Q: What does SevenNet-l3i5 (machine-learned potential) give for V5ReFe4 (space group P4/mmm, #123)?
A: The frequency of the lowest Γ-point optical mode (negative values denote imaginary frequencies) is 46.84 cm⁻¹.

Q: What does GGA-PBEsol give for ScNbO4 (space group Cmmm, #65) (+0.8% uniaxial deformation along [100])?
A: The frequency of the lowest Γ-point optical mode (negative values denote imaginary frequencies) is -99.73 cm⁻¹, the mean high-frequency relative permittivity is 5.837 and the static refractive index n(0) averaged over directions is 2.416.

Task: estimate the SevenNet-l3i5 (machine-learned potential) result for LiSr2CuO4 (space group P4/mmm, #123).
Answer: frequency of the lowest Γ-point optical mode (negative values denote imaginary frequencies) 103.5 cm⁻¹

Q: What does GGA-PBEsol give for TiTaAl (space group P6_3/mmc, #194)?
A: The frequency of the lowest Γ-point optical mode (negative values denote imaginary frequencies) is 117.5 cm⁻¹.

Task: estimate the MACE-MPA-0 (machine-learned potential) result for Hg3CdS2Se2 (space group R-3m, #166).
Answer: frequency of the lowest Γ-point optical mode (negative values denote imaginary frequencies) -87.71 cm⁻¹

Q: What does SevenNet-0 (machine-learned potential) give for Hg2Cd6S7Se (space group P3m1)?
A: The frequency of the lowest Γ-point optical mode (negative values denote imaginary frequencies) is 14.72 cm⁻¹.

Q: What does SevenNet-0 (machine-learned potential) give for HfIrAu (space group Cmcm, #63)?
A: The frequency of the lowest Γ-point optical mode (negative values denote imaginary frequencies) is -26.06 cm⁻¹.

Q: What does PET-OMat-S (machine-learned potential) give for BaYFeNiO5 (space group P4mm, #99)?
A: The frequency of the lowest Γ-point optical mode (negative values denote imaginary frequencies) is 94.57 cm⁻¹.

Task: estimate the GGA-PBEsol result for CsNa2Bi (space group Fm-3m).
Answer: frequency of the lowest Γ-point optical mode (negative values denote imaginary frequencies) 51.53 cm⁻¹

Q: What does HSE give for Zr2WC2 (space group P4/mbm, #127)?
A: The frequency of the lowest Γ-point optical mode (negative values denote imaginary frequencies) is 116.5 cm⁻¹.

Q: What does PET-OMAD-S+D3(BJ) (machine-learned potential) give for LiCuGa2Se2S2 (space group C2, #5)?
A: The frequency of the lowest Γ-point optical mode (negative values denote imaginary frequencies) is 66.76 cm⁻¹.

Task: estimate the MACE-MPA-0 (machine-learned potential) result for Y6Al2O (space group Fm-3m, #225).
Answer: frequency of the lowest Γ-point optical mode (negative values denote imaginary frequencies) 20.55 cm⁻¹

Q: What does SevenNet-l3i5 (machine-learned potential) give for CaRhN (space group P42/mmc)?
A: The frequency of the lowest Γ-point optical mode (negative values denote imaginary frequencies) is 79.41 cm⁻¹.

Task: estimate the SevenNet-0 (machine-learned potential) result for CsLaOTe (space group R3m, #160).
Answer: frequency of the lowest Γ-point optical mode (negative values denote imaginary frequencies) 46.32 cm⁻¹

Q: What does DFT-LDA give for Sr2CaPBi (space group P4/mmm)?
A: The frequency of the lowest Γ-point optical mode (negative values denote imaginary frequencies) is -39.07 cm⁻¹.

Q: What does PET-OMat-S (machine-learned potential) give for Na2LiCa6N3S3 (space group C2/m, #12)?
A: The frequency of the lowest Γ-point optical mode (negative values denote imaginary frequencies) is -54.00 cm⁻¹.

Q: What does HSE give for Hf2CSb (space group P6_3/mmc, #194)?
A: The frequency of the lowest Γ-point optical mode (negative values denote imaginary frequencies) is 59.73 cm⁻¹.

Task: estimate the rigid-ion Morse (force field) result for ScCr2AlO6 (space group R3, #146).
Answer: frequency of the lowest Γ-point optical mode (negative values denote imaginary frequencies) 236.2 cm⁻¹

Task: estimate the PET-OMat-S (machine-learned potential) result for YbPt5 (space group P6/mmm, #191).
Answer: frequency of the lowest Γ-point optical mode (negative values denote imaginary frequencies) -27.51 cm⁻¹

Q: What does PET-OMat-S (machine-learned potential) give for TaNiPd (space group Pmmn, #59)?
A: The frequency of the lowest Γ-point optical mode (negative values denote imaginary frequencies) is 77.93 cm⁻¹.

Task: estimate the r²SCAN result for Li6AsSb (space group P-6m2).
Answer: frequency of the lowest Γ-point optical mode (negative values denote imaginary frequencies) 70.08 cm⁻¹

Q: What does SevenNet-0 (machine-learned potential) give for LaY4LuO9 (space group Cm, #8)?
A: The frequency of the lowest Γ-point optical mode (negative values denote imaginary frequencies) is 69.85 cm⁻¹.

Task: estimate the PET-OMat-S (machine-learned potential) result for La2PtAuGa4Al8 (space group I4/mmm, #139).
Answer: frequency of the lowest Γ-point optical mode (negative values denote imaginary frequencies) 46.68 cm⁻¹

Q: What does GGA-PBEsol give for Ni5Co2Sn (space group I4/mmm, #139)?
A: The frequency of the lowest Γ-point optical mode (negative values denote imaginary frequencies) is 120.6 cm⁻¹.